DFT results

scheelite calcium tungstate; HSE06, corrected for spin-orbit coupling; theoretical minimum vertical gap between the valence and conduction bands 5.79 eV
CsGeB3O7 (Pna21), on the r2SCAN structure; G0W0 from PBE; theoretical band-gap energy 8.00 eV [experiment: band gap 5.76 eV]
Na7Co2O6 (sodium cobalt oxide) (C2/c, monoclinic); AM05; lattice parameter a 14.868 angstrom; b-axis length 5.759 angstrom; unit-cell parameter c 10.478 angstrom; lattice parameter β 105.11 °
thallium(I) oxide (Tl2O) (R-3m, rhombohedral); HSEsol; lattice parameter a 3.476 angstrom; unit-cell parameter c 38.524 angstrom [experiment: a = 3.516, c = 37.67 Å (trigonal)]